First-principles data

At the HSE level, O-vacancy defect near the interface between SiO<sub>2</sub> and GaN(1-100) (within a-SiO<sub>2</sub>, 1.4 Å beyond interface 2, first shell of 2 Si) (remark: one site in one model; a metastable level; this method missed its lab check) shows a Fermi level position above the GaN VBM where the stable charge state changes between +2 and +1 of 2.02 eV, an energy from the +2/+1 defect transition level up to the GaN CBM of 1.19 eV, an E<sub>t</sub> − E<sub>v</sub> (+2/+1), a-SiO<sub>2</sub> of 3.25 eV, a trap depth below the conduction band of amorphous SiO<sub>2</sub>, +2/+1 transition of 4.22 eV, a Fermi level position above the GaN VBM where the stable charge state changes between +1 and 0 of 1.17 eV and an energy from the +1/0 defect transition level up to the GaN CBM of 2.04 eV.